{"formula": "ZnHgS2", "sg": "Cm", "xc": "PET-MAD-S 1.6 (machine-learned potential)", "V/N [Å^3/atom]": 22.6}
{"formula": "CdMgMo6", "sg": "P-4m2", "case": "2 + 2 superlattice", "xc": "DFT (PBEsol)", "V/N [Å^3/atom]": 15.7}
{"formula": "Rh2SnSiS2", "sg": "P21", "case": "2 + 2 superlattice", "xc": "MACE-MPA-0 (machine-learned potential)", "V/N [Å^3/atom]": 17.6}
{"formula": "Cu4AuAg", "sg": "C2/m", "case": "2 + 2 superlattice", "xc": "EAM (force field)", "V/N [Å^3/atom]": 13.9}
{"formula": "GaInAsSb", "sg": "P222_1", "xc": "DFT (LDA)", "V/N [Å^3/atom]": 27.5}
{"formula": "U2AsPS2", "sg": "P4/nmm", "case": "1 + 1 superlattice", "xc": "DFT (PBEsol)", "V/N [Å^3/atom]": 18.5}
{"formula": "ZrHfB4", "sg": "P6/mmm", "case": "1 + 1 superlattice", "xc": "TM", "V/N [Å^3/atom]": 9.9}
{"formula": "FePrGe3", "sg": "I4mm", "xc": "PET-OMat-S (machine-learned potential)", "V/N [Å^3/atom]": 18.9}